PbGe3Si in Imm2, -3% uniaxial strain along [010] by PET-MAD-S 1.6 (machine-learned potential) → strain energy 5.993 meV atom⁻¹, applied uniaxial stress (σ > 0 for tension) -2.494 GPa
delafossite copper indium oxide, +0.5% axial strain in the [0001] direction by r2SCAN-L → strain energy 0.125 meV atom⁻¹, applied uniaxial stress (σ > 0 for tension) 1.181 GPa
Be$_{4}$Se$_{3}$O in P$\bar{4}$3m, +2% axial strain in the [110] direction by N12 → strain energy 2.866 meV atom⁻¹, applied uniaxial stress (σ > 0 for tension) 3.495 GPa
YAgSSe in Cmm2, +2.25% uniaxial strain along [010] by r2SCAN+D3(BJ)-ATM → strain energy 3.220 meV atom⁻¹, applied uniaxial stress (σ > 0 for tension) 1.988 GPa
Zn$_{3}$SSe$_{2}$ in I$\bar{4}$m2, +2.4% biaxial strain in (001), no Poisson relaxation by PBEsol → strain energy 9.148 meV atom⁻¹, half-trace of the in-plane stress tensor (compression negative) 3.306 GPa
SnSi2 in I41/amd, -2.25% biaxial strain in the (001) plane, other dimensions held by PET-OMat-S (machine-learned potential) → strain energy 12.38 meV atom⁻¹, half-trace of the in-plane stress tensor (compression negative) -3.669 GPa
Sc$_{3}$Pt$_{2}$Al in Immm, (001) plane strained biaxially by -3% by MACE-MPA-0 (machine-learned potential) → strain energy 19.22 meV atom⁻¹, half-trace of the in-plane stress tensor (compression negative) -5.570 GPa
SrBi$_{2}$S$_{6}$ in P$\bar{3}$1m, +1% axial strain in the [1$\bar{1}$00] direction by SevenNet-l3i5 (machine-learned potential) → strain energy 0.176 meV atom⁻¹, applied uniaxial stress (σ > 0 for tension) 0.202 GPa
moganite (silicon dioxide), (010) plane strained biaxially by +1.5% by BKS (force field) (remark: doubtful) → strain energy 3.391 meV atom⁻¹, half-trace of the in-plane stress tensor (compression negative) 2.974 GPa
Cs$_{4}$BaSr$_{3}$Bi$_{4}$ in I$\bar{4}$2m, (001) plane strained biaxially by +0.8% by PBEsol → strain energy 0.396 meV atom⁻¹, half-trace of the in-plane stress tensor (compression negative) 0.159 GPa
MgZnO$_{2}$ in R3m, -1.5% biaxial strain in (0001), no Poisson relaxation by r2SCAN → strain energy 5.933 meV atom⁻¹, half-trace of the in-plane stress tensor (compression negative) -5.281 GPa
diindium pentatelluride in C2/m, +0.75% axial strain in the [010] direction by r2SCAN+D3(BJ) → strain energy 0.299 meV atom⁻¹, applied uniaxial stress (σ > 0 for tension) 0.367 GPa
3R-molybdenum(IV) sulfide in R3m, +1.2% shear deformation between [1$\bar{1}$00] and [0001] by r2SCAN+D3(BJ) → strain energy 0.144 meV atom⁻¹, shear stress τ 0.222 GPa
AgAlS2 in P3m1, +3.38% shear strain between [0001] and [11-20] by PBEsol+D3(BJ) → strain energy 0.823 meV atom⁻¹, shear stress τ 0.453 GPa
rutile GeO2 in P42/mnm, +4.5% shear strain between [001] and [110] by SOGGA11 → strain energy 8.663 meV atom⁻¹, shear stress τ 6.447 GPa
stannite-type AZTS, (001) plane strained biaxially by +1.5% by PET-OMAD-S (machine-learned potential) → strain energy 1.708 meV atom⁻¹, half-trace of the in-plane stress tensor (compression negative) 0.781 GPa
ScCu$_{2}$GaO$_{4}$ in P$\bar{3}$m1, (0001) plane strained biaxially by +0.75% by PET-OMat-S (machine-learned potential) → strain energy 0.957 meV atom⁻¹, half-trace of the in-plane stress tensor (compression negative) 1.640 GPa
Zn$_{5}$S$_{4}$Te in P3m1, -3% axial strain in the [1$\bar{1}$00] direction by PET-OMAD-S (machine-learned potential) → strain energy 4.968 meV atom⁻¹, applied uniaxial stress (σ > 0 for tension) -2.498 GPa
Ga$_{3}$Al$_{2}$P$_{2}$Sb$_{3}$ in R3m, (0001) plane strained biaxially by -0.5% by r2SCAN → strain energy 0.599 meV atom⁻¹, half-trace of the in-plane stress tensor (compression negative) -0.766 GPa
MgZnSSe in R3m, (10$\bar{1}$0) plane strained biaxially by -2.4% by r2SCAN → strain energy 8.713 meV atom⁻¹, half-trace of the in-plane stress tensor (compression negative) -2.529 GPa
Hg$_{3}$ZnSeTe$_{3}$ in Pmm2, +2.4% biaxial strain in (001), no Poisson relaxation by GAM → strain energy 6.959 meV atom⁻¹, half-trace of the in-plane stress tensor (compression negative) 1.374 GPa
GaAl$_{2}$P$_{3}$ in P3m1, under uniaxial strain of -2.4% in the [0001] direction, other dimensions fixed by GFN1-xTB (tight binding) → strain energy 5.182 meV atom⁻¹, applied uniaxial stress (σ > 0 for tension) -3.349 GPa
TlSiS3 in P-31m, +0.5% biaxial strain in the (0001) plane by rVV10 → strain energy 0.389 meV atom⁻¹, half-trace of the in-plane stress tensor (compression negative) 0.494 GPa
Li$_{5}$PS in P4/mmm, -0.8% axial strain in the [001] direction by rev-vdW-DF2 → strain energy 0.169 meV atom⁻¹, applied uniaxial stress (σ > 0 for tension) -0.480 GPa
MgHg$_{2}$ZnSe$_{4}$ in R3m, under uniaxial strain of +2.4% in the [0001] direction, other dimensions fixed by r2SCAN+SOC → strain energy 4.226 meV atom⁻¹, applied uniaxial stress (σ > 0 for tension) 2.089 GPa
MgBe$_{5}$S$_{2}$Te$_{4}$ in P3m1, +3% axial strain in the [0001] direction by PBEsol+D3(BJ) → strain energy 7.387 meV atom⁻¹, applied uniaxial stress (σ > 0 for tension) 3.933 GPa
arsenic(III) selenide in R$\bar{3}$m, (0001) plane strained biaxially by +3.6% by LDA → strain energy 19.62 meV atom⁻¹, half-trace of the in-plane stress tensor (compression negative) 3.930 GPa
SnGe3Si6 in I-4m2, -3% uniaxial strain along [110], other dimensions held by r2SCAN → strain energy 8.963 meV atom⁻¹, applied uniaxial stress (σ > 0 for tension) -4.368 GPa
ZrSn$_{2}$S$_{3}$Se$_{3}$ in P3m1, +1.5% axial strain in the [11$\bar{2}$0] direction by r2SCAN+D3(BJ) → strain energy 1.898 meV atom⁻¹, applied uniaxial stress (σ > 0 for tension) 1.640 GPa
2H-CrS2 in P63/mmc, +3.6% shear strain between [11-20] and [0001] by LDA → strain energy 0.382 meV atom⁻¹, shear stress τ 0.196 GPa
Y$_{2}$H$_{2}$SeS$_{3}$ in Pm, +0.75% axial strain in the [010] direction by r2SCAN+D3(BJ) → strain energy 0.290 meV atom⁻¹, applied uniaxial stress (σ > 0 for tension) 0.565 GPa
CdZn$_{2}$STe$_{2}$ in I$\bar{4}$m2, +1.5% axial strain in the [001] direction by Stillinger-Weber (force field) → strain energy 0.895 meV atom⁻¹, applied uniaxial stress (σ > 0 for tension) 0.720 GPa